Simulation summary

Calculations on the etch step (*CH2)SiF2(CH3) + HF(g) → *CH3 + SiF3(CH3)(g) (HF breaking the last Si-C back bond) on (101) surface of α-cristobalite SiO₂ with a single-silanol density of 4.9 nm⁻² (supercell cross-section 1.63 nm²) with r2SCAN+rVV10 yield a post-reaction outward dipole of the simulation cell minus that of the pre-reaction surface (any gas-phase product excluded) of 0.18 e Å.
Calculations on gaseous TeH(OSiMe3) with PBE0-D3(BJ) yield a μ of 1.04 D, an orbital energy of the HOMO of -6.19 eV, a calculated E_LUMO − E_HOMO of 4.52 eV, a zero-point vibrational energy (ZPVE) of 318.9 kJ/mol, a S° at T = 298 K of 434 J/(mol K) and a wavenumber of the strongest IR-active mode in the harmonic approximation of 910 cm-1.
With a mean-field microkinetic model on optB88-vdW//rev-vdW-DF2 (worse than guessing on published processes), we obtain for thermal ALD of Ru on Ru(0001) from Ru(MeCp)2, then H2O (doses: 10 Pa for 2 s then 100 Pa for 10 s, with 5 s purges) (remark: this model missed its lab check; the model has no sink for the precursor's carbon, so any that stays limits growth; self-limited growth) a net Ru deposition per ALD cycle at 400 °C of 1.8 atoms/nm².
Calculations on β-Ga₂O₃ (C2/m) with substitutional Sb_Ga at a concentration of 3.2×10²¹ cm⁻³ (8.33% of Ga sites) (periodic neutral impurity centers of C1h symmetry, 6 O in the first coordination shell, pristine r2SCAN lattice vectors, non-SOC calculation) with DFT-r2SCAN (remark: not checked against measurements; one dopant per cell can't show mixed charge states) yield a number of itinerant carriers in the host bands per dopant of 0.00.
Calculations on the point defect Co_N in hafnium nitride (HfN) (Fm3̄m) with RPBE on r2SCAN geometries (remark: not checked against measurements) yield an E_sol(Co) vs. bulk Co and N₂ of 4.39 eV.
With DFT-r2SCAN, we obtain for an In atom (bonded to 6 O; 3.89 Å from the defect) at an O vacancy holding two H (charge +2; as one H on metal and a hydroxyl; the missing O was bonded to 3 In and 1 Zn; nearest metals In at 1.9 Å, In at 2.3 Å, Zn at 2.6 Å, In at 2.8 Å and In at 3.4 Å) in amorphous In-Ga-Zn oxide (In:Ga:Zn = 10:1:1) (remark: not checked against measurements; a learned potential made the glass; without the cell's charged background, about 0.2 eV higher per unit of positive charge; with the core hole its sign may differ) an initial-state In 1s core-level binding energy shift relative to the In average in the defect-free film of -0.06 eV and an In 1s binding energy shift without final-state effects, relative to the same atom in the absence of the defect of 0.09 eV.
Calculations on an N atom (in C6H6N; bonded to H and C, and to 2 Co of the surface) of the adsorbed product of the step aniline → NHPh* + H* (aniline dissociates at a bond to H) on pristine cobalt (0001) substrate (1.19 nm⁻² coverage) with PBEsol ΔSCF on r2SCAN+rVV10 geometries (remark: its lab check passed, but had no case like this; the product may have lower forms) yield a binding energy of the N 1s photoemission line (zero at the Fermi level, calibrated using one measured line) of 398.28 eV.
Calculations on interstitial H in amorphous In-Ga-Zn oxide (In:Ga:Zn = 2:1:1) (171-atom sample no. 7) with HISS (remark: a learned potential made the glass; the activation energy is too high, to judge by measurements) yield a percolation barrier for migration, referenced to the deepest site, charge +1 of 1.37 eV.
Calculations on H interstitial in amorphous InGaZnO₄ (cooling rate 3 K/ps) (simulation cell of 168 atoms, sample ID 2) with HISS (remark: a learned potential made the glass; the activation energy is too high, to judge by measurements; the highest saddle's energy is only estimated) yield a percolation barrier for migration, referenced to the deepest site, charge +1 of 1.48 eV.
Calculations on a pair of neutral Sb and Pt atoms in vacuum (most stable electronic state found within the spin-unrestricted approach) with scalar-relativistic r2SCAN (remark: spin-contaminated, so the true ground state's may differ) yield a number of unpaired electrons (nα − nβ) at r = 0.6 Å of 1.
With optB88-vdW//r2SCAN+rVV10, we obtain for the reaction HfCl4 → HfCl3* + Cl* at a full inhibitor layer of iodoethane (bound by EtI → C2H5* + I*; 2.7 per nm²), less one molecule per cell, on clean (111) surface of copper (simulation cell cross-section 1.48 nm²) (remark: not checked against measurements) a ΔETS (vs. separated reactants) of -0.82 eV, an activation barrier relative to the adsorbed state of 0.26 eV, a ΔETS = ETS(with inhibitor) − ETS(without inhibitor), best site on each surface of -0.12 eV and an adsorbed-product state energy with respect to the isolated reactants of -0.87 eV.
With DFT-r2SCAN, we obtain for the Σ11 (441)/(-2-25)[1-10] asymmetric tilt grain boundary in fcc Al (remark: this method missed its lab check; a lower structure may exist) a γGB of 0.535 J/m2 and an areal excess volume of 0.37 angstrom.